Q: What does PBEsol0+SOC give for Sr3CaSe4 (Cmmm)?
A: The volume is 29 Å³/atom.

Task: estimate the HISS result for tetragonal CoNiHg2 (#123) (remark: not the ground state).
Answer: volume 16 Å³/atom

Q: What does r²SCAN give for tetragonal FrTl2NbSe4 (#121)?
A: The volume is 36 Å³/atom.

Task: estimate the LDA result for tetragonal V3MoRu2 (#123).
Answer: volume 13 Å³/atom

Q: What does PET-MAD-S 1.6 (machine-learned potential) give for KIn3F4 (Pm)?
A: The volume is 20 Å³/atom.

Q: What does MACE-MPA-0 (machine-learned potential) give for rhombohedral LiFePb2O6 (#146)?
A: The volume is 13 Å³/atom.

Q: What does PET-OMAD-S (machine-learned potential) give for tetragonal MgCdTe2 (#123)?
A: The volume is 26 Å³/atom.

Task: estimate the GGA-PBEsol result for monoclinic Ba2SrCaO4 (#10).
Answer: volume 18 Å³/atom